Simulation summary

A surface Hf atom (bonded to 4 O and 2 F, and to O of the adsorbate; 1.0 Å below the adsorbate-free surface's top heavy atom) beside intact adsorbed acetic acid on (001) facet of monoclinic-phase HfO2, fluorinated to 7.6 bridging F per nm² (θ = 0.95 nm⁻²) was studied in HSE06 ΔSCF on r²SCAN+rVV10 geometries (remark: its lab check passed, but had no case like this; one of several forms of this termination; the surface is metastable, as it has a lower form; its calibration, in a metal, may not carry over; less sure for a transition metal in a compound), where its binding energy E_b of the hafnium 4f7/2 level with respect to the vacuum level of the surface without adsorbates (calibrated to one measured line) equals 22.90 eV.
An O atom (bonded to 3 In; 2.85 Å from the defect) at an O vacancy holding two H (charge +2; as one H on metal and a hydroxyl; the missing O was bonded to 3 In; nearest metals In at 2.1 Å, In at 2.1 Å, In at 2.2 Å, In at 3.0 Å and In at 3.5 Å) in amorphous In-Ga-Zn oxide (In:Ga:Zn = 4:1:1) was studied in r2SCAN (remark: such values missed their lab check; a learned potential made the glass; the structure isn't a minimum in HSE06; the sign means little, as η is near 1), where its ¹⁷O C_Q equals 3.55 MHz and its quadrupolar asymmetry parameter η_Q equals 0.93.